## non-crystalline InGaZnO4, O atom (bonded to 3 In and 1 Zn; 2.73 Å from the defect) at an O vacancy (charge 0; the missing O was bonded to 3 In; nearest metals In at 1.7 Å, In at 1.8 Å, In at 2.1 Å, Zn at 3.1 Å and In at 3.2 Å)
LAK on r2SCAN geometries results
remark: such values missed their lab check; a learned potential made the glass
quadrupole coupling C_Q of ¹⁷O: -1.95 MHz

## the gas-phase reaction MoOF4 + Si(OH)3(Si(OH)3) → MoO(Si(OH)3)F3 + SiF(OH)3, second reactant: a molecular model of an oxygen vacancy, which is an Si-Si bond; surface modeled: silica
r2SCAN-D4//ωB97X-D3(BJ) results
remark: not checked against measurements
reaction enthalpy at 298 K: -67.2 kJ/mol

## wurtzite AlN with Hf on 6.25% of the cation sites and compensating vacancies on 2.08% of the cation sites, (0001) film at 0% biaxial strain, one quasi-random Al44Hf3N48 cell, single domain
PBEsol results
remark: not checked against measurements
elastic constant C11: 343 GPa
elastic constant C12: 135 GPa
elastic constant C13: 109 GPa
elastic constant C33: 298 GPa
elastic constant C44: 101 GPa

## HF on the bare Si(111) (2×2) adatom–rest-atom surface, coverage 0.65 per nm², reacted: split into F (on Si) and H (on Si), 1 F-H bond opened
ωB97M-V//r2SCAN+rVV10 results
remark: the same calculation in r2SCAN+rVV10 missed its lab check; other products may be lower
reactive adsorption energy from the gas (negative if exothermic): -2.85 eV

## Cu2O(100) with bridging OH at an areal density of 5.6/nm², standing in for copper's native oxide, reaction O-H* + MoO2Br2 → O-MoOBr2(OH)*, lateral cell area: 1.43 nm²
optB88-vdW//r2SCAN+rVV10 results
remark: r2SCAN+rVV10 missed its lab check on barriers
transition-state energy (relative to the separated reactants): -0.02 eV

## gas-phase dissociative ionization e⁻ + Si(NMe2)2(NEtMe) → Si(NMe2)2⁺ + NEtMe + 2 e⁻
B2GP-PLYP-D3(BJ)//ωB97X-D3(BJ) results
remark: not checked against measurements
thermochemical threshold energy at 0 K: 9.38 eV

## [SrF(H2O)7]+ (solvent: water), distorted square antiprismatic, singlet
ωB97M-V/SMD//B3LYP-D4 with no outer waters results
Wiberg bond order from Sr to F: 0.06
lowest Wiberg bond order from Sr to water: 0.03
highest Wiberg bond order from Sr to water: 0.05

## decomposition of surface-bound PF2O to surface-bound PFO and fluorine adatom on Rh(111)
rev-vdW-DF2 results
P-F distance in the transition state (breaking bond): 2.25 Å
magnitude of the transition state's imaginary frequency (rigid slab): 169 cm-1
net Bader charge on the adsorbate in the transition state: -0.57 e
zero-point correction to the forward barrier: -0.04 eV

## copper dialuminide (CuAl2) [I4/mcm], randomly distributed H interstitials, concentration of 2.9 per 100 host sites
r2SCAN on PBEsol geometries results
density of states at the Fermi level: 0.30 states/(eV atom)

## tetragonal (P42/nmc) HfO2 with Ca on 6.25% of the cation sites and compensating vacancies on 3.12% of the O sites, clamped to the polar phase's (001) plane at 0% biaxial strain, in its own lowest orientation, one quasi-random Hf30Ca2O62 cell
LDA results
remark: not checked against measurements; the tetragonal cell is distorted, and is tetragonal only on average
shortest edge of the pseudocubic cell: 4.981 Å
middle edge of the pseudocubic cell: 5.031 Å
longest edge of the pseudocubic cell: 5.190 Å

## a-HfO2 (6.7 OH/nm²), reaction O-H* + HfCp(NMe2)3 → O-Hf(C5H5)(NMe2)2* + HNMe2 (HfCp(NMe2)3 = (cyclopentadienyl)tris(dimethylamido)hafnium) at a full inhibitor layer of methanethiol (bound by MeSH + OH* → CH3S* + H2O; 3.3 per nm²), less one molecule per cell,, lateral cell area: 1.19 nm²
r2SCAN+rVV10 results
remark: one patch of a glass that a learned potential made
reacting H-N distance at the transition state: 1.02 Å
reacting Hf-O distance at the transition state: 3.30 Å
reacting O-H distance at the transition state: 2.16 Å
reacting Hf-N distance at the transition state: 2.29 Å

## gas-phase dissociation SiH2(OMe2)⁻ (in loosely held pieces) → SiH(OMe2) + H⁻
ωB97M-V//ωB97X-D3(BJ) results
remark: not checked against measurements
dissociation energy at 0 K: 2.97 eV

## zinc-blende boron monophosphide [F-43m], H in an interstitial position, charge state +1
r2SCAN results
remark: rough, as an atom is too loosely held to be harmonic; its structure depends on the supercell's size
on-site force constant of H (softest direction): 0.3 eV/Å²
on-site force constant of H (intermediate direction): 3.4 eV/Å²
on-site force constant of H (stiffest direction): 20.6 eV/Å²

## amorphous SiO2 with 4.1 OH per nm², N atom (in C2H8N, which has no bond to the surface; bonded to 2 H and 2 C; donating 2 H bonds to O) of reacted HNMe2 (turned into C2H8N (with H from the slab, with no bond to the surface)), coverage 0.69 per nm²
HSE06 ΔSCF on r2SCAN+rVV10 geometries results
remark: its lab check passed, but had no case like this; one small patch, and a learned potential made the glass; the surface is metastable, as it has a lower form; other products may be lower
core-level N 1s binding energy (from the vacuum level of the adsorbate-free surface, calibrated to one measured line): 407.00 eV

## aqueous equilibrium [CoF5(H2O)]²⁻ ⇌ [CoF5(OH)]³⁻ + H⁺
ωB97M-V/C-PCM//B3LYP-D4 with no outer waters and a literature proton hydration energy results
remark: the same calculation in ωB97M-V/SMD missed its lab check; a species may have a lower form
pKa at 25 °C: 16.4

## hcp Ru(0001) / D513 Cu2Al3(11-20) junction, bottom-up sequence, lattice matching 11:2 (surface cells), largest strain 2%, in-plane rotation of close-packed rows 1° per successive crystal
r2SCAN results
remark: an idealized interface
net Bader charge per area of the lower Ru: -7.1 e/nm²
net Bader charge per area of the upper Cu2Al3: 7.1 e/nm²

## NaPt3O4 [Pm-3n], r2SCAN structure
LAK + Boltzmann transport with a constant mean free path results
remark: the same calculation in r2SCAN missed its lab check
ordinary weak-field Hall coefficient at 295 K (negative if electron-like): 0.122 ×10⁻¹⁰ m³/C

## Ru2Al3 [I4/mmm], Ru-on-Al antisite defect, Wyckoff multiplicity 4, site symmetry 4mm
PBEsol + dilute-defect thermodynamics results
remark: not checked against measurements; uses lower magnetic states in which it wasn't relaxed
effective (Arrhenius) formation energy at 300 °C (stoichiometric crystal): 1.84 eV
effective (Arrhenius) formation energy at 300 °C (0.2 at.% excess Al): 3.68 eV
effective (Arrhenius) formation energy at 300 °C (0.2 at.% excess Ru): -0.01 eV

## monoclinic (P21/c) ZrO2 with Ga on 12.5% of the cation sites and compensating vacancies on 3.12% of the O sites, clamped to the polar phase's (111) plane at +2% biaxial strain, in its own lowest orientation, one quasi-random Zr28Ga4O62 cell
HSE06 on r2SCAN+rVV10 geometries results
remark: not checked against measurements
theoretical band gap (counting any defect levels): 5.29 eV

## gaseous GeF(NH2)3, name: triaminofluorogermane
ωB97M-V//ωB97X-D3(BJ) results
remark: not checked against measurements; the ion is at best metastable
adiabatic electron affinity: -0.46 eV
anion vertical detachment energy: 1.69 eV

## elemental ruthenium (Ru) [P63/mmc], foreign Ag atom on the (0001) crystal face, Ag replacing a surface-layer Ru atom halfway across the terrace, one for every 8.1 Å of step, close-packed, square-faceted A step on unreconstructed vicinal (01-19) with alternating A and B steps an average of 10.5 Å apart
PBEsol results
remark: converged only to about 0.04 eV
change in the work function from the clean surface's: 0.00 eV

## gas-phase reaction CH3C(O)OH + Si(CH3)(OSiH3)3 → CH4 + Si(OSiH3)3(OC(O)(CH3)), second reactant: a molecular model of a methyl; surface modeled: a low-k organosilicate
ωB97M-V//ωB97X-D3(BJ) results
remark: not checked against measurements
reaction enthalpy at 298 K: -108.3 kJ/mol
Gibbs energy of reaction at 100 °C and 1 bar: -94.0 kJ/mol
Gibbs energy of reaction at 200 °C and 1 bar: -89.9 kJ/mol
Gibbs energy of reaction at 300 °C and 1 bar: -85.9 kJ/mol
Gibbs energy of reaction at 400 °C and 1 bar: -81.7 kJ/mol

## Ir [Fm-3m], randomly placed Al atoms on Ir sites, 5.8 per 100 lattice sites, atoms at rest, averaged over directions
PBEsol + Kubo-Greenwood results
remark: not checked against measurements; spin-orbit coupling, which is left out, would probably raise it
residual resistivity: 23.5 μΩ cm
residual resistivity per defect concentration: 4.1 μΩ cm per % of sites

## gas-phase reaction Co(CO)2(NO)(thf) → Co(CO)2(NO) + THF, thf: tetrahydrofuran
PBE0-D3(BJ) results
remark: this method missed its lab check
bond dissociation enthalpy at 298 K: 68.9 kJ/mol
reaction entropy at 298 K and 1 bar: 161 J/(mol K)

## interstitial hydrogen in amorphous indium zinc oxide (In:Zn = 1:3), q = -1, hydroxyl site: O coordinated by Zn (2.07 Å), Zn (2.17 Å), In (2.21 Å), next O 1.98 Å away from H
r2SCAN results
remark: a learned potential made the glass; this method's wavenumbers just missed their lab check
harmonic O-H stretch wavenumber: 3393 cm-1
O-H bond length: 0.982 Å
Bader charge of H: 0.57 e

## MgO [Fm-3m], Ge on Mg's site, charge +2
PBEsol results
distance from Ge to O (the 6 nearest O): 1.96 Å
stretching force constant between Ge and O (the 6 nearest O): 4.4 eV/Å²

## beta-trisilicon tetranitride [P63/m], Ir on the Si site, spin magnetic moments of 1 and 0 μB in charge states -2 and -3, respectively, metastable in charge state -2
r2SCAN + one-dimensional multiphonon theory with HSE06 coupling results
remark: the spin is unsure; one vibration describes it poorly; the repulsion is overstated; depends on where the coupling is taken; such values missed their lab check badly, and real capture can be far faster
direct multiphonon capture cross-section at 300 K (electron capture at charge -2): 1.4e-19 cm²

## aqueous-phase Si–Cl bond scission in SiCl3-Cl by water (aided by HF), 3 extra explicit H2O, [etchant] = 1 M, second alternative to the lowest path found, associative
r2SCAN-D4/SMD//B3LYP-D4 results
remark: this method missed its lab check
Gibbs energy barrier at 25 °C (largest rise from the reactants or any minimum reached first): 63.0 kJ/mol

## Σ3 (110) twist grain boundary in diamond-cubic Ge
HSE06 results
remark: not checked against measurements
work of separation: 1.77 J/m²

## a-Ta2O5 (4.7 OH/nm²), reaction O-H* + Hf(NMe2)4 → O-Hf(NMe2)3* + HNMe2 (Hf(NMe2)4 = tetrakis(dimethylamido)hafnium) at a full inhibitor layer of aniline (bound by aniline + OH* → C6H6N* + H2O; 3.9 per nm²), less one molecule per cell,, at a gas pressure of 10 Pa, in a 1.27 nm² simulation cell
transition-state theory on r2SCAN+rVV10 results
remark: not checked against measurements; from a constrained structure, not a true saddle; one patch of a glass that a learned potential made; the slab has a lower form; the top may be a constrained point on the way into the layer; with estimated vibrations
Arrhenius activation energy of the reaction from the adsorbed state (250 °C): 0.25 eV
log10 of the prefactor of the reaction from the adsorbed state in s⁻¹ (250 °C): 8.5
log10 of the rate constant of the reaction from the adsorbed state in s⁻¹ (250 °C): 6.1
log10 of the reverse rate constant in s⁻¹ (250 °C): 1.8
log10 of the reaction probability per collision (250 °C): -6.5

## Ni(CO) on Ni/Si-terminated NiSi(111) with 13.0 preadsorbed Si atoms per nm², simulation cell of 1.16 nm² in the surface plane
r2SCAN+rVV10//rev-vdW-DF2 results
remark: the same calculation in rev-vdW-DF2 missed its lab check on clean surfaces
formation energy (against Ni(s), CH4(g), H2O(g) and H2(g)): 1.37 eV
change in adsorption energy from the clean surface (positive if weaker): 0.85 eV

## amorphous indium gallium oxide with an atomic In:Ga ratio of 2:1, Ga atom (bonded to 4 O at 1.83 to 1.92 Å), defect-free, melt-quenched sample 1
r2SCAN with semicore states results
remark: such values missed their lab check; a learned potential made the glass
quadrupole coupling C_Q of ⁷¹Ga: 16.9 MHz